At the r²SCAN level, the (310) surface of Mg2Pb (P42/mnm) (remark: perhaps lowered by a distortion) shows a surface energy of 0.34 J/m^2.
According to r²SCAN, a GeSiC2(110) slab (No. 26) has a surface energy of 2.32 J/m^2.